Calculated properties

AlN, pair made of Al-site Y and the N self-interstitial; HSE06; binding energy (positive if they attract) (Y_Al(+1) + N_i(+2) → Y_Al–N_i(+3)) 0.30 eV; binding energy (positive if they attract) (Y_Al(0) + N_i(+2) → Y_Al–N_i(+2)) 0.20 eV; binding energy (positive if they attract) (Y_Al(0) + N_i(+1) → Y_Al–N_i(+1)) 0.06 eV; binding energy (positive if they attract) (Y_Al(0) + N_i(0) → Y_Al–N_i(0)) 0.45 eV; binding energy (positive if they attract) (Y_Al(0) + N_i(-1) → Y_Al–N_i(-1)) 0.55 eV; binding energy (positive if they attract) (Y_Al(0) + N_i(-3) → Y_Al–N_i(-3)) 0.92 eV